formula	symmetry	method	result	experiment
CaAl2Si2-type BaCd₂As₂	-	r2SCAN	volumetric mass density 6.15 g/cm³; energy relative to competing phases -86 meV per atom; crystal binding energy relative to isolated atoms 2.79 eV atom⁻¹	-
PrIr₃B₂	P6/mmm	r2SCAN	volumetric mass density 14.83 g/cm³; energy relative to competing phases 39 meV per atom; density of states at the Fermi level 0.39 per eV per atom	-
Ba₃GeO₅	P4/ncc	r2SCAN	volumetric mass density 5.96 g/cm³; energy relative to competing phases -12 meV per atom; crystal binding energy relative to isolated atoms 5.43 eV atom⁻¹	Ba3GeO5 (tetragonal): density = 5.79 g/cm³
Mn₂TaSe₆	R3̄	r2SCAN+rVV10	volumetric mass density 6.40 g/cm³; energy relative to competing phases 35 meV per atom; crystal binding energy relative to isolated atoms 4.24 eV atom⁻¹; density of states at the Fermi level 0.34 per eV per atom	-
ZnTi₆N₄	Cmcm	r2SCAN	volumetric mass density 5.49 g/cm³; energy relative to competing phases 25 meV per atom; crystal binding energy relative to isolated atoms 5.96 eV atom⁻¹; density of states at the Fermi level 0.46 per eV per atom	-
ZrCuSiAs	P4/nmm	r2SCAN	volumetric mass density 6.62 g/cm³; energy relative to competing phases 14 meV per atom; crystal binding energy relative to isolated atoms 4.96 eV atom⁻¹; density of states at the Fermi level 0.15 per eV per atom	-
SbSiTe₃	R3̄	r2SCAN+rVV10	volumetric mass density 5.46 g/cm³; energy relative to competing phases -25 meV per atom; crystal binding energy relative to isolated atoms 3.16 eV atom⁻¹	-
Ti₃SnO	Cmcm	LDA	volumetric mass density 6.55 g/cm³; energy relative to competing phases 16 meV per atom; density of states at the Fermi level 0.75 per eV per atom	-
FeZr31N32	Pm-3m	r2SCAN	volumetric mass density 7.20 g/cm³; energy relative to competing phases 27 meV per atom; crystal binding energy relative to isolated atoms 7.10 eV atom⁻¹; density of states at the Fermi level 0.33 per eV per atom	-
calcite-type ScBO3	R-3c	r2SCAN+rVV10	volumetric mass density 3.47 g/cm³; crystal binding energy relative to isolated atoms 7.13 eV atom⁻¹	density = 3.45 g/cm³ (calcite type)
Y12Ni6Te	Im-3	r2SCAN	volumetric mass density 5.50 g/cm³; energy relative to competing phases 13 meV per atom; crystal binding energy relative to isolated atoms 4.60 eV atom⁻¹; density of states at the Fermi level 0.91 per eV per atom	-
Li₂ReBr₆	C2/m	r2SCAN+rVV10	volumetric mass density 4.92 g/cm³; energy relative to competing phases -36 meV per atom; crystal binding energy relative to isolated atoms 3.26 eV atom⁻¹	-
NaBa₁₆Cu₃₁O₃₂	C2/m	r2SCAN	volumetric mass density 5.90 g/cm³; energy relative to competing phases 7 meV per atom; crystal binding energy relative to isolated atoms 4.57 eV atom⁻¹	-
Bi7NiSb24S48	Cm	r2SCAN+rVV10	volumetric mass density 5.02 g/cm³; energy relative to competing phases 42 meV per atom; crystal binding energy relative to isolated atoms 3.28 eV atom⁻¹; density of states at the Fermi level 0.14 per eV per atom	-
MgHfCl₆	P3̄1c	r2SCAN+rVV10	volumetric mass density 3.43 g/cm³; energy relative to competing phases -17 meV per atom; crystal binding energy relative to isolated atoms 4.26 eV atom⁻¹	-
Ba₂₄RhSn₇O₄₀	I4̄	r2SCANh	volumetric mass density 5.93 g/cm³; energy relative to competing phases 102 meV per atom	-
Ni₄Rh₃	I4/mmm	r2SCAN	volumetric mass density 10.60 g/cm³; energy relative to competing phases 39 meV per atom; crystal binding energy relative to isolated atoms 4.95 eV atom⁻¹; density of states at the Fermi level 0.99 per eV per atom	-
ZnBeO₂	Pna2₁	r2SCAN	volumetric mass density 4.91 g/cm³; energy relative to competing phases 27 meV per atom; crystal binding energy relative to isolated atoms 5.02 eV atom⁻¹	-
ZrNbGa	P6₃/mmc	r2SCAN+rVV10	volumetric mass density 7.74 g/cm³; energy relative to competing phases 57 meV per atom; crystal binding energy relative to isolated atoms 5.72 eV atom⁻¹; density of states at the Fermi level 0.42 per eV per atom	-
Pb4(CO3)Br6·H2O	P21/m	r2SCAN+rVV10	volumetric mass density 6.52 g/cm³; energy relative to competing phases -2 meV per atom; crystal binding energy relative to isolated atoms 3.86 eV atom⁻¹	-
antifluorite Mg₂Ge	-	r2SCAN	volumetric mass density 3.14 g/cm³; energy relative to competing phases -103 meV per atom; crystal binding energy relative to isolated atoms 2.79 eV atom⁻¹	density = 3.086 g/cm³
Pd₄₈SiP₁₅	Cm	r2SCAN	volumetric mass density 9.92 g/cm³; energy relative to competing phases -1 meV per atom; crystal binding energy relative to isolated atoms 4.46 eV atom⁻¹; density of states at the Fermi level 0.32 per eV per atom	-
ScGeTe₃	R3̄	r2SCAN+rVV10	volumetric mass density 5.34 g/cm³; energy relative to competing phases -25 meV per atom; crystal binding energy relative to isolated atoms 3.91 eV atom⁻¹	-
Tl₂CdGeTe₄	I4̄2m	r2SCAN	volumetric mass density 6.97 g/cm³; energy relative to competing phases -6 meV per atom; crystal binding energy relative to isolated atoms 2.62 eV atom⁻¹	-